{"compound": "tetragonal Fr₂H₂Pt(100)", "space_group": "I4/mmm, no. 139", "system": "film thickness 8.8 Å", "method": "hybrid DFT (HSE06)", "remark": "doubtful: it includes the strain energy of another functional's geometry", "surface energy per unit area [J/m²]": 0.34}
{"compound": "rhombohedral CGaHf₂(112̄0)", "space_group": "R3̄m, no. 166", "system": "film thickness 6.5 Å", "method": "DFT (PBEsol)", "surface energy per unit area [J/m²]": 2.59}
{"compound": "rhombohedral As₂BaCu₄(101̄0)", "space_group": "R3̄m, no. 166", "system": "film thickness 6.0 Å", "method": "DFT (PBEsol)", "surface energy per unit area [J/m²]": 0.90}
{"compound": "rhombohedral Co₂Pd₃(101̄1)", "space_group": "R3̄m, no. 166", "system": "film thickness 4.6 Å", "method": "SevenNet-l3i5 (machine-learned potential)", "surface energy per unit area [J/m²]": 1.50}
{"compound": "tetragonal Sc₅Se₄Si(100)", "space_group": "I4/m, no. 87", "system": "film thickness 12.8 Å", "method": "DFT (PBEsol)", "surface energy per unit area [J/m²]": 0.98}
{"compound": "tetragonal PtY₅Zn₄(101)", "space_group": "P4/mmm, no. 123", "system": "film thickness 10.4 Å", "method": "hybrid DFT (HSE06)", "remark": "doubtful: it includes the strain energy of another functional's geometry", "surface energy per unit area [J/m²]": 1.28}
{"compound": "tetragonal BeCdO₂(110)", "space_group": "I4̄2d, no. 122", "system": "film thickness 6.5 Å", "method": "hybrid DFT (HSE06)", "surface energy per unit area [J/m²]": 0.90}
{"compound": "hexagonal CaMg₃(101̄1)", "space_group": "P6₃/mmc, no. 194", "system": "film thickness 7.9 Å", "method": "hybrid DFT (HSE06)", "remark": "doubtful: it includes the strain energy of another functional's geometry", "surface energy per unit area [J/m²]": 0.65}
{"compound": "orthorhombic CoLa₃(001)", "space_group": "Pnma, no. 62", "system": "film thickness 13.0 Å", "method": "DFT (r2SCAN)", "surface energy per unit area [J/m²]": 0.88}
{"compound": "orthorhombic Pu(010)", "space_group": "Fddd, no. 70", "system": "film thickness 12.4 Å", "method": "hybrid DFT (HSE06)", "remark": "doubtful: it includes the strain energy of another functional's geometry", "surface energy per unit area [J/m²]": 1.88}
{"compound": "orthorhombic AsBaCaCdP(100)", "space_group": "Cmc2₁, no. 36", "system": "film thickness 8.7 Å", "method": "DFT (PBEsol)", "surface energy per unit area [J/m²]": 0.90}
{"compound": "orthorhombic CdMgTe₃Zn(010)", "space_group": "Imm2, no. 44", "system": "film thickness 8.9 Å", "method": "hybrid DFT (HSE06)", "surface energy per unit area [J/m²]": 0.27}